First-principles data

crystal & space group & case & theory & remark & highest-frequency Γ mode without LO–TO splitting [cm-1] \\
\hline
cesium tin lead antimonide (Cs4Sn3PbSb4) & P3m1, No. 156 & -0.8% biaxial strain parallel to (10-10) & HSE06 & without LO-TO splitting & 166 \\
Ge5S2Se2Te & R3m, No. 160 & - & r²SCAN & doubtful: it relaxed to a cell whose proportions differ from the given one's by over 8%; without LO-TO splitting & 264 \\